First-principles data

Calculations on CO2 adsorbed on Si-terminated Mo5Si3(110) with detailed balance with unit sticking on r2SCAN+rVV10//rev-vdW-DF2 (remark: the same calculation in rev-vdW-DF2 missed its lab check on binding energies) yield a log10 of the desorption rate constant in s⁻¹ at 200 °C of 8.8, a log10 of the desorption rate constant in s⁻¹ at 300 °C of 10.1 and a log10 of the desorption rate constant in s⁻¹ at 400 °C of 10.9.
Calculations on Ni_Ge in α-Ge (N↑ − N↓ equivalent to 2 μB at q = 0 and 1 μB at q = -1) with DFT (r2SCAN) (remark: the spin is unsure; such energies were too low in their lab check) yield an E_em for electron capture at q = 0 (vertical, if radiative) of 0.28 eV and a vertical photoionization energy for hole emission from charge state 0 of 0.16 eV.
Calculations on the etch step (*Ge)(*Si)SiCl2 + Cl2(g) → (*Si)SiCl3 + *GeCl (Cl2 breaking the Si-Ge back bond; once the site has reacted with 1 Cl2) on Si0.5Ge0.5(100)(2×1) with one Cl per dimer atom (surface unit cell of 1.22 nm²) with RPBE//r2SCAN+rVV10 (remark: not checked against measurements; includes the strain of a crowded layer; one random arrangement of the alloy; other bonds change too) yield an E_rxn at the lowest-energy site found, separated reactants → product of -0.89 eV.
With PBEsol at r2SCAN's lattice, we obtain for the Ga_In–N_O complex in bixbyite In2O3 (charge -1, C1 symmetry, local vibrational mode: the only one) (remark: its lab check passed, but had no case like this) a harmonic vibrational wavenumber of 671 1/cm.
With DFT (r2SCAN), we obtain for wurtzite-structure GaN containing 12.5 at.% lithium and 25 at.% zirconium relative to total cations (zero pressure, one Ga30Zr12Li6N48 SQS) (remark: not checked against measurements) a lattice constant a of 3.335 Å and a unit-cell edge c of 5.139 Å.
With hybrid DFT (HSE06), we obtain for HfO2:Er (Pca2₁, 6.25% cation-site substitution, 1.56% of O sites vacant for charge balance) (fully relaxed, one Hf30Er2O63 special quasirandom structure (SQS), single-domain, x_1 along the long axis and x_3 along P, with P referenced to fluorite) (remark: not checked against measurements) a piezoelectric stress coefficient e33 of -1.19 C m⁻², a piezoelectric stress coefficient e31 of -1.61 C m⁻², a piezoelectric stress coefficient e32 of -1.33 C m⁻², a piezoelectric stress coefficient e15 of -0.26 C m⁻² and a piezoelectric stress coefficient e24 of 0.51 C m⁻².
Calculations on Fe_i in β-Ga2O3 in C2/m, #12 with DFT (r2SCAN) (remark: a lower state may be missing) yield a Fe local moment for q = +4 (PAW sphere) of 1.83 μB, a Fe local moment for q = +3 (PAW sphere) of 4.05 μB, a Fe local moment for q = +2 (PAW sphere) of 3.48 μB and a Fe local moment for q = +1 (PAW sphere) of 2.86 μB.
Calculations on the solution-phase reaction HF + SiH(OH)(GeH3)2 → SiHF(OH)(GeH3) + GeH4 (solvent: water) (1 M in pure H2O, no dissociation, no explicit solvent waters) with ωB97M-V/C-PCM//B3LYP-D4 (remark: checked against only a few measurements) yield a Gibbs free energy change for the reaction at 25 °C of -130.0 kJ/mol.
Calculations on AlCl3 on Si-H-terminated α-cristobalite SiO2(101) (4.9 Si-H per nm²) (intact molecule, surface coverage 0.61 nm^-2) with ωB97M-V//r2SCAN+rVV10 (remark: not checked against measurements; counts from the monomer, though the vapour can be largely dimers) yield an energy of adsorption, negative when adsorption is favorable of -1.03 eV.
With hybrid DFT (HSE06), we obtain for Ti_i in alpha-GaN (ground-state configuration in each charge state) (remark: not checked against measurements) a hydrostatic strain-induced shift in formation energy for charge state q = +2 at ΔV/V = -1.5%, with E_F at the valence band maximum of 267 meV, a hydrostatic strain-induced shift in formation energy for charge state q = +2 at ΔV/V = +1.5%, with E_F at the valence band maximum of -258 meV, a formation enthalpy change of the defect in charge state +2 with -2% equibiaxial strain in the (001) plane, Fermi energy at the valence-band edge of 810 meV, a formation enthalpy change of the defect in charge state +2 with +2% equibiaxial strain in the (001) plane, Fermi energy at the valence-band edge of -485 meV, a change in defect formation energy at -1% strain under uniaxial stress along [100] for charge state +2, most favorable orientation, Fermi level at the VBM of 207 meV and a change in defect formation energy at +1% strain under uniaxial stress along [100] for charge state +2, most favorable orientation, Fermi level at the VBM of -61 meV.
With a collision-limit estimate on CCSD(T)//PBE0-D3(BJ), we obtain for the gas-phase reaction AgCp → Ag + Cp (remark: not checked against measurements) an upper bound on log10(k∞/s⁻¹) at 200 °C of -0.8, an upper bound on log10(k∞/s⁻¹) at 300 °C of 2.2 and an upper bound on log10(k∞/s⁻¹) at 400 °C of 4.3.
With PBEsol on HSE06 geometries, we obtain for Ru_i in baddeleyite-type HfO2 (charge -1, spin 1/2, about C1 symmetry, nucleus: Hf with 7 O at 2.06 to 2.32 Å and 1 Ru at 2.68 Å, 2.68 Å from the atom with the most spin) (remark: this charge is never the stable one) an atomic spin population (Voronoi partitioning) of 0.016 electrons.
Calculations on wurtzite Al0.75Sc0.25N doped with 16.7% La on the cation sites ((0001)-oriented film at +1% biaxial strain, single Al28Sc12La8N48 special quasirandom structure) with HSE06 on r2SCAN+rVV10 geometries (remark: this method missed its lab check) yield a theoretical bandgap energy (counting any defect levels) of 3.28 eV.
With optB88-vdW//rev-vdW-DF2, we obtain for the reaction Ta(NH2)Br3* → TaBr3* + NH2* on N-terminated ε-TaN(10-11) (remark: the same calculation in rev-vdW-DF2 missed its lab check; an earlier saddle may be higher; further bonds break past the saddle) an E_a from the adsorbed reactant of 0.70 eV.
With ωB97X-D3(BJ), we obtain for gaseous BiH2⁺ (singlet, cation of: bismuth dihydride) a centre-to-ligand Bi–H distance of 1.771 Å and a bond angle ∠(H–Bi–H) of 90 degrees.
Calculations on substitutional Sn on an Ga site with added H near the amorphous Al2O3/amorphous InGaZnO4 interface (2.5 Å into the a-InGaZnO4 from interface 1) with DFT (r2SCAN) (remark: one site in one model; shallow levels aren't counted; includes a wider rearrangement of the stack) yield a lowest-formation-energy charge state across the whole amorphous InGaZnO4 band gap of 2 e.
With optB88-vdW//rev-vdW-DF2, we obtain for *SiHI → *SiH + *I over Mo(321) (remark: the same calculation in rev-vdW-DF2 missed its lab check; the saddle is mainly another motion than the bond's breaking) an E_a from the adsorbed reactant of 0.11 eV.
Calculations on As-for-S substitution in a freestanding 1T-phase HfS2 monolayer with r2SCAN+rVV10 (remark: not checked against measurements) yield an E_f (q = 0) vs. solid As and α-S of 3.19 eV.
Calculations on ε1-Cu3Ge in Pmmn ((110) top surface, current along [001], single crystal with fully diffuse surfaces, with the a axis shorter than b) with r2SCAN + a Boltzmann size-effect model (remark: not checked against measurements; its bulk resistivity comes from a calculation that missed its lab check) yield a 295 K resistivity of a square nanowire, 5 nm × 5 nm cross-section of 33.6 μΩ-cm, a 295 K resistivity of a square nanowire, 10 nm × 10 nm cross-section of 21.3 μΩ-cm and a 295 K resistivity of a square nanowire, 20 nm × 20 nm cross-section of 15.0 μΩ-cm.
Calculations on interstitial O in a stack of monoclinic HfO2(001) between TaC(001) electrodes (3.9 Å inside the electrode from interface 2, 7.5×10¹³ per cm²) with DFT (PBEsol) (remark: one site in one model; not checked against measurements) yield a formation energy with the electron reservoir at the electrode Fermi level and O2 molecules as the atomic reservoir of 1.07 eV.
With r2SCAN-D4//ωB97X-D3(BJ), we obtain for the reaction RuF2Cl(g) + e⁻ → RuFCl⁺(g) + F(g) + 2e⁻ (remark: not checked against measurements) a thermodynamic threshold energy at 0 K of 13.49 eV.
Calculations on gaseous BMe(OiPr) (name: isopropoxo(methyl)boron) with ωB97M-V without VV10//ωB97X-D3(BJ) (remark: not checked against measurements) yield a mean static electronic polarizability ⟨α⟩ of 11.5 Å³.
With rev-vdW-DF2, we obtain for a 5-layer stack of WSe2 in AbA CaC AbA BaB AcA stacking (site letters run upward through the stack, cations lowercase and anions uppercase) (remark: not checked against measurements) a valence band edge referenced to the upper vacuum level of -5.149 eV and an E_C − E_vac,top of -4.102 eV.
Calculations on In on Sn's site next to Sb on Sn's site in rutile SnO2 in P42/mnm (charge 0, atom: In with 6 O at 2.11 to 2.19 Å, part of the defect) with DFT (r2SCAN) yield a ground-state Bader charge of In of 2.02 e.
With HSE06 on r2SCAN geometries, we obtain for an O atom (bonded to 1 In, 1 Ga and 2 Zn; 2.98 Å from the defect) at interstitial H (charge -1; as H on metal; nearest metals Zn at 1.7 Å, In at 2.0 Å, In at 2.6 Å, Zn at 3.0 Å and Ga at 3.1 Å) in amorphous InGaZnO_x (In/Ga/Zn molar ratio 5/1/6) (remark: such values missed their lab check; a learned potential made the glass; usually not the lowest form at this charge) an oxygen-17 quadrupolar coupling C_Q of 3.89 MHz.
Calculations on the gas-phase reaction ZnH(OMe) → ZnH2 + HCHO with r2SCAN-D4//PBE0-D3(BJ) (remark: not checked against measurements) yield a ΔH‡_298K for a single step of 139.8 kJ/mol.
With r2SCAN ΔSCF on HSE06+D3(BJ) geometries, we obtain for a W atom (bonded to 5 Se at 2.49 to 2.54 Å and 1 W at 3.09 Å; 2.5 Å from the defect's centre; 3.1 Å into the monolayer WSe2 from the interface) at a Se vacancy (charge -1; spin moment 1 μB; 1.6 Å into the monolayer WSe2 from the interface) in a stack of amorphous HfO2 on monolayer WSe2 (remark: atoms' shifts narrowly missed their lab check; one small model of the interface; the mean of any spin-split line) a core-level W 4f binding-energy shift (relative to the mean line inside the monolayer WSe2 without the defect) of -0.62 eV.
Calculations on Sc,F-codoped monoclinic ZrO2 (P21/c) with Sc on 12.5% of cation sites and F on 6.25% of anion sites (zero pressure, one Zr28Sc4O60F4 SQS) with hybrid DFT (HSE06) (remark: not checked against measurements) yield a minimum pseudocubic lattice parameter of 5.157 Å, a median of the three pseudocubic lattice parameters of 5.181 Å and a pseudocubic long-axis length of 5.325 Å.
With HSE06 on r2SCAN geometries, we obtain for an O atom (bonded to 1 In, 1 Ga and 1 Zn; 3.61 Å from the defect) at an O vacancy holding two H (charge 0; as two H on metals; the missing O was bonded to 1 Ga and 2 Zn; nearest metals Ga at 1.8 Å, Zn at 2.0 Å, Zn at 2.8 Å, In at 2.9 Å and Ga at 3.7 Å) in amorphous InGaZnO4 of low density (4.75 g/cm³) (remark: such values missed their lab check; a learned potential made the glass) an oxygen-17 quadrupolar coupling C_Q of 4.55 MHz.
With B3LYP-D4/C-PCM, we obtain for aqueous Si(NH2)(OH)2-OSiH3 (before any attack on the bond shown by the dash) a length of the Si–O bond to the leaving group of 1.635 Å.
Calculations on thermal ALD of Ru on Ru(0001) from Ru(cymene)(tmm), then H2O (doses: 10 Pa for 2 s then 100 Pa for 10 s, with 5 s purges, cymene: p-cymene, tmm: trimethylenemethane) with a mean-field microkinetic model on r2SCAN+rVV10//rev-vdW-DF2 (worse than guessing on published processes) (remark: this model missed its lab check; the model has no sink for the precursor's carbon, so any that stays limits growth; no sign that the precursor is stable) yield a highest temperature of the ALD window, scanned from 50 to 400 °C of 400 °C.
With r2SCAN ΔSCF on HSE06 geometries, we obtain for an O atom (bonded to 2 Hf at 2.11 to 2.23 Å and 2 Zr at 2.13 to 2.22 Å; 2.4 Å from the defect's centre; 5.0 Å into the orthorhombic Hf0.5Zr0.5O2 from the interface) at an O vacancy (charge -2; 5.7 Å into the orthorhombic Hf0.5Zr0.5O2 from the interface) in a stack of orthorhombic Hf0.5Zr0.5O2(100) on amorphous SiO2 (remark: atoms' shifts narrowly missed their lab check; one small model of the interface; the alloy is an ordered stand-in) an O 1s CLS vs. the same atom with the defect absent of -0.24 eV.